Calculated properties

compound  functional  remark  defect segregation energy with respect to bulk NiSi (negative = bound) [eV]
diffusion of the interstitial B along the (101) twin boundary in MnP-type NiSi  r2SCAN meta-GGA  not checked against measurements  -2.14